When a neutral Sc vacancy (site 1 of 3) in Sc5GaN6 [C2/m] (36-atom cell) is calculated with r2SCAN, the mean outward shift of the defect site's first shell of neighbours is 0.114 Å and the largest shift of a host atom is 0.141 Å.
When $\mathrm{Ge_{Au}}$[0] (4-fold site) in tetragonal Ba$_2$Au$_3$Ga$_4$Ge [P$\bar{4}$m2, #115] (30-atom simulation cell) is calculated with r2SCAN, the mean outward shift of the defect site's first shell of neighbours is 0.021 Å and the largest shift of a host atom is 0.064 Å.
We ran r2SCAN+D3(BJ) on a neutral S vacancy in Hf3Sn2S2Se8 [P-3m1] (45-atom cell) and found that its mean outward shift of the defect site's first shell of neighbours is 0.089 Å and its largest shift of a host atom is 0.594 Å.
When $\mathrm{Zn_{Mg}}$[0] (site 3 of 3) in tetragonal Mg$_5$ZnO$_6$ [P4/mmm, #123] (48-atom simulation cell) is calculated with HSE06, the mean outward shift of the defect site's first shell of neighbours is 0.023 Å and the largest shift of a host atom is 0.029 Å.
We ran r2SCAN on $\mathrm{V_{Rb}}$[0] in trigonal Rb$_2$RhF$_6$ [P$\bar{3}$m1, #164] (27-atom simulation cell) and found that its mean outward shift of the defect site's first shell of neighbours is 0.044 Å and its largest shift of a host atom is 0.110 Å.
When $\mathrm{V_{Sn}}$[0] in cubic Cu$_4$SnSb [F$\bar{4}$3m, #216] (24-atom simulation cell) is calculated with r2SCAN, the mean outward shift of the defect site's first shell of neighbours is -0.102 Å and the largest shift of a host atom is 0.492 Å.
We ran r2SCAN+D3(BJ) on $\mathrm{V_{Ga}}$[0] (site 1 of 4) in trigonal ordered Ga$_{0.5}$Al$_{0.5}$Se$_{0.875}$S$_{0.125}$ [P3m1, #156] (48-atom simulation cell) and found that its mean outward shift of the defect site's first shell of neighbours is -0.678 Å and its largest shift of a host atom is 1.380 Å.
When $\mathrm{Se_{Te}}$[0] (site 2 of 4) in triclinic Cd$_6$ZnSe$_3$Te$_4$ [P1, #1] (28-atom simulation cell) is calculated with r2SCAN, the mean outward shift of the defect site's first shell of neighbours is -0.136 Å and the largest shift of a host atom is 0.153 Å.